DFT results

(10-10) surface of AlN with one OH group bound to each outermost aluminum atom and one hydrogen atom to each outermost nitrogen atom, Ti atom (in C6H18N3Ti; bonded to 3 N, and to O of the surface) of the adsorbed product of the step O-H* + Ti(NMe2)4 → O-Ti(NMe2)3* + HNMe2, coverage 1.08 × 10¹⁴ cm⁻² by r2SCAN+rVV10 (remark: the surface is metastable, as it has a lower form; the product may have lower forms) -> shortest bond length Ti-N 1.89 Å, longest bond length Ti-N 1.94 Å, bond length Ti-O (to the surface) 1.80 Å, height above the adsorbate-free surface's top heavy atom 1.8 Å
hydroxylated β-Ga2O3(010) surface with 5.8 terminal and 5.8 bridging OH groups per nm², Ti atom (in C6H18N3Ti; bonded to 3 N, and to 3 O of the surface) of the adsorbed product of the step O-H* + Ti(NMe2)4 → O-Ti(NMe2)3* + HNMe2, coverage 0.73 × 10¹⁴ cm⁻² by r2SCAN+rVV10 (remark: the product may have lower forms) -> shortest bond length Ti-N 1.91 Å, longest bond length Ti-N 2.16 Å, shortest bond length Ti-O (to the surface) 2.08 Å, longest bond length Ti-O (to the surface) 2.14 Å, height above the adsorbate-free surface's top heavy atom 0.4 Å